DFT-HSE06 run on As vacancy near the heterointerface of Al0.25Ga0.75As grown pseudomorphically on GaAs(001), interface 1, 3.5 Å into GaAs, 4×Ga coordination (remark: one site in one model; one charge is only metastable; this method missed its lab check) finished: ε(+2/+1) − E_VBM, Al0.25Ga0.75As = -0.09 eV, thermodynamic transition level (+2/+1), energy below the conduction band edge of Al0.25Ga0.75As = 1.67 eV